First-principles data

1. bare TiN(100) against amorphous Al₂O₃ terminated by 7.2 OH per nm², initial uptake of bis(tert-butylimido)bis(dimethylamido)molybdenum after the inhibitor aniline (100 Pa; a full layer wherever it stays), precursor gas at 10 Pa: transition-state theory on r²SCAN+rVV10 (no better than guessing on published processes) (remark: this method missed its lab check on sticking probabilities; first steps on ideal surfaces, not a film's selectivity; one patch of a glass that a learned potential made; the slab has a lower form; this approach missed its lab check on selectivity; uptake on TiN(100) may be too low) base-10 logarithm of the TiN(100)-to-Al₂O₃ uptake rate ratio at 150 °C -68.8
2. reaction ZrO(OH)(g) + e⁻ → Zr(OH)⁺(g) + O⁻(g) + e⁻: PBE0-D3(BJ)//ωB97X-D3(BJ) (remark: not checked against measurements) thermodynamic energy threshold E_thr at 0 K 12.35 eV
3. Hf(NMe2)4 adsorbed on Ge(100)-(2×1), with one Cl on each dimer atom, non-dissociative adsorption, θ = 0.78 nm⁻²: r²SCAN+rVV10 (remark: the gap nearly closes, so it's sensitive to the cell and method; at best metastable, as a reacted form is lower in r2SCAN+rVV10) surface distortion energy 0.01 eV, ΔE_def of the adsorbate 0.02 eV, interaction energy (E_int) of the distorted fragments, adsorbate and surface -0.66 eV, nonlocal vdW term of the adsorption energy -0.46 eV
4. Pt(111) clean surface, reaction MoO2Cl2 → MoO2Cl* + Cl* (dissociative adsorption), periodic surface cell, 1.07 nm²: r²SCAN+rVV10 (remark: this method missed its lab check on barriers; a higher saddle may lie on the way; a lower path may exist; its electronic state is in doubt; the saddle covers only a later part of the step; the saddle may be that of another motion) activation barrier from the start of the path 0.08 eV, ΔE_TS with reactants at infinite separation as reference -1.61 eV, energy barrier of the reverse step 0.03 eV, energetic span of the reaction path (largest rise from any state to a later one) 0.08 eV
5. Si(OSiH₃)₂F-OSiH₃ + HF₂⁻ + NH₄⁺ reaction (aqueous, Si-O cleavage, SiO₂ cluster model), 1 M pre-complexed etchant, +3 explicit H2O, associative route: r²SCAN-D4/SMD//B3LYP-D4 (remark: this method missed its lab check; the change with temperature is unreliable) base-10 logarithm of the per-bond Eyring rate in s⁻¹ at 80 °C and a pre-associated etchant concentration of 1 mol L⁻¹ 3.4
6. α-cristobalite SiO2(101) with 4.9 single silanols per nm², reaction O-SiH(NMe2)2* + NH2 → O-SiH(NMe2)(NMeCH2)* + NH3 (hydrogen abstraction by a radical; following O-H* + SiH(NMe2)3 → O-SiH(NMe2)2* + HNMe2; the grafted Si is bonded to one O of the surface), 1.63 nm² cell: HSE06-D3(BJ)//r²SCAN+rVV10 with a CCSD(T) cluster correction (remark: not checked against measurements; depends by tenths of an eV on whether the radical is hydrogen-bonded; depends on whether the radical takes a hydrogen bond) E_act (adsorbed reactants → TS) 0.51 eV, saddle-point energy relative to the reactant asymptote 0.29 eV, reverse activation energy relative to the adsorbed products 1.06 eV, maximum rise in energy from any state to a later one on the full reaction and desorption profile 0.51 eV
7. gaseous benzotriazole, N atom (bonded to N and C), free gas-phase molecule: RPBE ΔSCF on r²SCAN+rVV10 geometries vacuum-referenced N 1s core-level binding energy calibrated against one experimental peak 405.04 eV, N 1s chemical shift referenced to the nitrogen atom bonded to 3 H in the free NH₃ molecule -0.48 eV
8. (110) ZnF₂ surface, reaction Zn(PMe3)* + 2 F* → Zn vacancy + ZnF2(PMe3)(g) at a top Zn atom (originally bonded to 5 F), 1.65 nm^2 surface supercell: rev-vdW-DF2//r²SCAN+rVV10 (remark: not checked against measurements) E_des(etch product) 3.93 eV
9. a-InGaZnO₄ with an OH site density of 6.9 sites/nm², reaction [C4H9S]* + Ru(tmm)(CO)3 → [C4H9S]Ru(tmm)(CO)2* + CO (Ru(tmm)(CO)3 = tricarbonyl(trimethylenemethane)ruthenium) at a full inhibitor layer of butanethiol (bound by BuSH + OH* → C4H9S* + H2O; 5.2 per nm²), less one molecule per cell,, simulation cell cross-section 1.16 nm²: r²SCAN+rVV10 (remark: not checked against measurements; one patch of a glass that a learned potential made; the slab has a lower form) E(adsorbed products) − E(separated reactants) 1.32 eV
10. (2×1)-reconstructed Si(100) surface with each dimer atom capped by one H, C atom (in C2H6Ga; bonded to 3 H and Ga; one of 2 alike) of reacted GaMe3 (split into C2H6Ga (on Si) and CH3 (on Si)), surface concentration Γ = 0.85 nm⁻²: r²SCAN ΔSCF on r²SCAN+rVV10 geometries (remark: its lab check passed, but had no case like this; other products may be lower) BE(C 1s) relative to E_vac of the surface prior to adsorption (single-line experimental calibration) 288.58 eV
11. t-phase HfO₂ (P42/nmc) with 3.12% Ba (cation-site basis) and 1.56% compensating O vacancies (O-site basis), Hf₃₁BaO₆₃ SQS supercell, one configuration, matched to the polar phase's (001) plane at -1% biaxial strain, own lowest-energy orientation: DFT (PBEsol) (remark: not checked against measurements; the tetragonal cell is distorted, and is tetragonal only on average) min(a_pc, b_pc, c_pc) 4.970 Å, pseudocubic lattice parameter b_pc, with a_pc ≤ b_pc ≤ c_pc 5.128 Å, largest of the three pseudocubic cell lengths 5.196 Å
12. HfZrO₄ (Pc), Al_Zr-Va_O, polar orthorhombic phase, Hf and Zr in alternate (001) planes, charge +2, spin 1/2, on the O site with 2 Hf and 2 Zr at a mean 2.19 Å, about C1 symmetry, nucleus: Zr with 7 O at 2.04 to 2.51 Å, 2.51 Å from the atom with the most spin: DD-PBE0 on HSE06 geometries (remark: the isotropic part lacks core polarization) ⁹¹Zr anisotropic hyperfine coupling constant b (A∥ = a + 2b) -0.33 MHz